Simulation summary

Experiment gives WV2O6 (P42/mnm) a = 4.629, c = 8.912 Å (trirutile, X-ray powder diffraction). When inverse trirutile WV₂O₆ is calculated with r²SCAN, the lattice parameter a is 4.621 angstrom and the lattice constant c is 8.868 angstrom.
We ran r²SCAN on SrSiV₂O₈ (P3̄, no. 147) and found that its lattice parameter a is 5.292 angstrom and its lattice constant c is 6.595 angstrom.